Simulation summary

rev-vdW-DF2 run on C2H6 on β-Mo2N(001) with both Mo and N atoms in the terminating layer finished: longest C-H bond length in the adsorbate = 1.12 Å, adsorbate C–C bond length = 1.52 Å